First-principles data

hydroxylated monoclinic HfO2(-111), with 2.3 terminal OH and 2.3 bridging OH per nm², surface Hf atom (bonded to 6 O, and to Br of the adsorbate; 1.7 Å below the adsorbate-free surface's top heavy atom; one of 2 alike) beside the adsorbed product of the step O-H* + HfBr4 → O-HfBr3* + HBr, coverage 0.76 per nm²
functional: HSE06 ΔSCF on r²SCAN+rVV10 geometries
remark: its lab check passed, but had no case like this; the product may have lower forms; less sure for a transition metal in a compound
Hf 4f7/2 relative binding energy (substrate line set to zero): 0.11 eV